Computed values

We ran PBEsol + defect scattering theory on antisite Pd on the Si sublattice in dipalladium silicide (space group P-62m, No. 189) (1b sublattice of Si) (remark: not checked against measurements; the crystal distorts easily, so it may depend on the cell; may not be converged with the cell's size; a host atom left its site as it relaxed; may depend on the cell's size) and found that its Tr(Δρ0)/(3c) (c → 0) is 92.8 μΩ cm per at.%. We ran optB88-vdW//rev-vdW-DF2 on H adatom overlayer on Co/Si-terminated CoSi(100) (in-plane cell area 1.17 nm²) (remark: not checked against measurements; lies above a mixture of thinner and denser layers in rev-vdW-DF2) and found that its adlayer formation energy per adsorbate at 2.6/nm², with gas-phase H2 as the reference state is -0.19 eV and its adlayer formation energy per adsorbate at 5.1/nm², with gas-phase H2 as the reference state is -0.19 eV. We ran r2SCAN on the midpoint of the slip by 1/2[1-11] on (110) in a random bcc W0.917Ti0.083 alloy (without segregation) (remark: not checked against measurements) and found that its generalized stacking fault energy is 1951 mJ/m². When the aqueous conversion of [Si(C6H6O7)(OH)2(H2O)] (trigonal bipyramidal, singlet, ligand bound by 1 alcohol O and 1 carboxyl O, protonated at carboxyl O ×2) to [Si(C6H6O7)(OH)2] (tetrahedral, singlet, ligand bound by 1 alcohol O and 1 carboxyl O, protonated at carboxyl O ×2) (balanced by liquid water; ligand, in any protonation state: citrate) is calculated with LC-ωPBE-D3(BJ)/SMD//B3LYP-D4 with no outer waters (remark: not checked against measurements), the standard-state Gibbs free energy change (25 °C) is -16.7 kJ/mol.